{"formula": "Mg2Zn4Se5Te", "sg": "P3", "xc": "HSE06", "bulk modulus B0 [GPa]": 54}
{"formula": "Ag2La3In", "sg": "P4/mmm", "xc": "PBEsol", "bulk modulus B0 [GPa]": 56}
{"formula": "Ag2CdSnS3Se", "sg": "Cm", "xc": "PBEsol", "bulk modulus B0 [GPa]": 59}
{"formula": "Pb2HgSn3Se6", "sg": "C2/m", "xc": "PBEsol", "bulk modulus B0 [GPa]": 38}
{"formula": "Cd7S2Se2Te3", "sg": "C2/m", "xc": "PET-OMAD-S (machine-learned potential)", "bulk modulus B0 [GPa]": 60}
{"formula": "TaHf2W3", "sg": "P4/mmm", "xc": "PET-OMat-S (machine-learned potential)", "bulk modulus B0 [GPa]": 180}
{"formula": "BaRh2Sb", "sg": "R-3m", "xc": "MACE-MPA-0 (machine-learned potential)", "bulk modulus B0 [GPa]": 64}
{"formula": "Au6Zn2Cu", "sg": "P-1", "xc": "PET-MAD-S 1.6 (machine-learned potential)", "remark": "doubtful", "bulk modulus B0 [GPa]": 115}
{"formula": "W2ZnS4", "sg": "Fd-3m", "xc": "HSE06", "bulk modulus B0 [GPa]": 125}
{"formula": "BaCaPd4Zn4", "sg": "Cmmm", "xc": "r²SCAN", "bulk modulus B0 [GPa]": 77}
{"formula": "V2NiSi2", "sg": "P4/mbm", "xc": "PET-OMat-S (machine-learned potential)", "bulk modulus B0 [GPa]": 174}
{"formula": "ScNi2P2", "sg": "I4/mmm", "xc": "PBEsol", "bulk modulus B0 [GPa]": 175}